DFT results

Task: estimate the DFT-r2SCAN result for the 14 O atoms (those within 4 Å of the defect) at an O vacancy holding one H (charge -1; as H on metal; the missing O was bonded to 1 Ga and 2 Zn; nearest metals Zn at 1.6 Å, Ga at 1.7 Å, Zn at 2.1 Å, Zn at 2.8 Å and Zn at 3.7 Å) in amorphous InGaZnO4 of low density (5.24 g/cm³) (remark: not checked against measurements; a learned potential made the glass; it may ionize in a larger cell; metals trap two of the electrons, and in HSE06 such forms are almost never as stable as charge +1; without the cell's charged background, about 0.2 eV higher per unit of positive charge).
Answer: mean initial-state O 1s binding-energy shift (relative to the same atoms without the defect) -0.21 eV